CaLiSn (I4/mmm) | PBEsol+D3(BJ) (remark: doubtful: it includes the strain energy of another functional's geometry) | formation enthalpy: -0.53 eV per atom
PbS2Se2Sn3 (Cmmm) | HSE06 hybrid DFT (remark: doubtful: it includes the strain energy of another functional's geometry) | PbSn3Se4–PbSn3S4 mixing energy (Cmmm endmembers as reference): 15.49 meV per atom
CsI4Li2Rb (Imm2), -1% biaxial strain in the (100) plane | DSH | calculated direct band gap: 6.236 eV
Cl4Cs2F2Ge (I4/mmm) | DFT-LDA | V/N: 24.5 Å³/atom
AgBaLa2 (P4mm) | r2SCAN+SOC | formation enthalpy: -0.08 eV per atom
O5SeTi6 (P-62m) | r2SCAN+rVV10 | V/N: 10.8 Å³/atom
PRuSe (P21/c), at 3 GPa | HSE06 hybrid DFT | V/N: 15.8 Å³/atom
Ga2SiTe (I-42d), -2% uniaxial strain along [001] | DFT (PBEsol) | calculated band-gap energy: 0.70 eV